Simulation summary

According to r²SCAN+rVV10, Mg(BF₄)₂ (C2/m) has a formation energy of -3.32 eV per atom. According to r²SCAN, MoN₂ (P6₃/mmc) has a formation energy of -0.41 eV per atom.